Simulation summary

formula & symmetry & method & result \\
\hline
orthorhombic Rh$_6$ZrSc$_5$ & #65 & r²SCAN & 400–700 nm absorption cross section per volume of a sphere in water in the small-particle limit 20 μm²/μm³; 700–1350 nm absorption cross section per volume of a sphere in water in the small-particle limit 6.6 μm²/μm³ \\
orthorhombic CoAsTe & #31 & r²SCAN & mean Bader effective charge Q$_B$ of Co 0.15 e; mean Bader effective charge Q$_B$ of As -0.15 e; mean Bader effective charge Q$_B$ of Te 0.00 e \\